With HSE, we obtain for tetragonal titanium orthosilicate [I4₁md] a theoretical smallest direct gap of 3.43 eV, a mass density of 4.30 g cm⁻³ and an energy above the convex hull of competing phases of 189 meV per atom. Calculations on rhombohedral Al₂LuLaO₆ [R3] with r²SCAN yield a magnetization M of 0.0 μB per atom. With DFT-LDA, we obtain for hexagonal PbPd₂Sb [P6̄m2] a ΔH_f of -0.4 eV per atom. With GGA-PBE, we obtain for NbNi4Ga3 [Im-3m] a V/N of 13 Å³/atom.